Simulation summary

compound; space group; case; method; remark; isotropic HFCC for lanthanum-139 [MHz]; anisotropic ¹³⁹La hyperfine coupling constant b (A∥ = a + 2b) [MHz]
hexagonal La2O3; -; Si(La)–O(i) center, charge 0, spin 1/2, about C1 symmetry, nucleus: La with 7 O at 2.35 to 2.74 Å, 2.64 Å from the atom with the most spin, mean of 2 alike; DD-PBE0 on HSE06 geometries; "this charge is never the stable one; the isotropic part lacks core polarization"; -10.9; -1.16
monoclinic ZrO2; P21/c, #14; La(Zr)–N(O) center, charge +3, spin 1/2, on the O site with 3 Zr at a mean 2.09 Å, about C1 symmetry, nucleus: La with 6 O at 2.21 to 2.43 Å and 1 N at 3.00 Å, part of the defect, 3.0 Å from the atom with the most spin; r2SCAN on HSE06 geometries; the isotropic part lacks core polarization; -4.34; 0.35